According to PBEsol+DMFT, Mn2CrCGe [I4/mcm] has a maximum long-time d-shell magnetic moment in the paramagnetic phase of 1.075 μB, a highest instantaneous on-site magnetic moment of the d electrons of 2.173 μB and a quasi-particle mass in units of the bare band mass of 2.449.

At the MS-PBEl level, a 2D sheet of ScSeCl shows an E_vac − E_VBM of 6.15 eV.

According to optB86b-vdW, Nb4AlGeC2 [No. 187] has a near-Fermi-level density of states (DOS, window half-width ≈ 0.4 eV) of 0.430 states/eV per atom.

At the r²SCAN+rVV10 level, a neutral C interstitial in Cu-In compound CuIn4 [No. 12] (30-atom supercell, In-rich conditions) (remark: doubtful: it includes the strain energy of another functional's geometry) shows an E_f of 2.85 eV.

According to EAM (force field), the (001) surface of TiTa2W4 [C2/m] (14.2 Å film) has a specific surface energy of 3.07 J m-2.

At the HISS level, the (010) face of potassium sodium palladium sulfide KNaPdS2 [No. 36] (slab thickness = 11.0 Å) shows an E_vac − E_VBM of 4.59 eV.

At the PBEsol level, substitutional Ga on the Ni site in trirutile-type nickel tantalate (1 in every 4 substituted) shows a M_tot per cell of 5 μB and a largest single-site spin moment (m_max) of 1.395 μB.

According to r²SCAN, substitutional Cu on the Mg site in Mg-Au-Zn compound Mg2AuZn3 [No. 166] (1 in every 8 substituted) (remark: doubtful) has a substitution energy of 0.73 eV.

At the AM05 level, HfCu2 [I4/mmm] shows a near-Fermi-level density of states (DOS, window half-width ≈ 0.4 eV) of 0.433 states/eV per atom.

According to r²SCAN, the Rh-Co-Ga compound Rh4CoGa5 [No. 123] (remark: doubtful; without LO-TO splitting) has a highest-frequency Γ mode without LO–TO splitting of 248 cm^-1.

At the r²SCAN level, CoIn [P6/mmm] shows a net magnetization of 0.81 μ_B/atom.

At the LDA level, the neutral P self-interstitial in Al3PAsSb [No. 20] (24-site supercell) shows a theoretical energy of the lowest unoccupied state relative to the highest occupied state of 0.000 eV.